Computed values

PdAs2O6 (space group P-31m), substrate: sapphire(0001) by r2SCAN → film strain on (0001) sapphire in the best-matching simple epitaxial relationship 1.7 %, ε_misfit (best symmetry-preserving match on α-Al₂O₃(0001)) 1.7 %, lattice-mismatch strain for the best simple, symmetry-conserving fit to an α-Al2O3(0001) substrate 1.7 %, minimal coincident interface area (MCIA) with sapphire(0001) within 2% strain 20 Å²